First-principles data

Task: estimate the HSE06 result for PtCoO2 delafossite (remark: doubtful: it includes the strain energy of another functional's geometry).
Answer: formation enthalpy -1.11 eV per atom

Task: estimate the r2SCAN result for Lu2NAs [#166].
Answer: formation enthalpy -1.66 eV per atom

Q: What does HSE06 give for Au8CuAgIn2 [#51] (superlattice period 2 + 2)?
A: The formation enthalpy is -0.10 eV per atom.

In the lab, NbS2 (phase not stated) shows a formation enthalpy of -356 kJ/mol, or -1.23 eV/atom (298.15 K).
Q: What does LDA give for 1T-NbS2?
A: The formation enthalpy is -1.33 eV per atom.

Q: What does LDA give for Zr6CdIn [#200] (superlattice period 1 + 1) (remark: doubtful: it includes the strain energy of another functional's geometry)?
A: The formation enthalpy is -0.21 eV per atom.

Task: estimate the HSE06 result for BaSrMg2P2H2 [#156] (superlattice period 2 + 2).
Answer: formation enthalpy -0.88 eV per atom

Task: estimate the vdW-DF-cx result for SrMg2CuIn [#107] (remark: doubtful: it includes the strain energy of another functional's geometry).
Answer: formation enthalpy -0.18 eV per atom

Q: What does PBEsol give for Ag2ZnGeTe4 [I-4]?
A: The formation enthalpy is -0.12 eV per atom.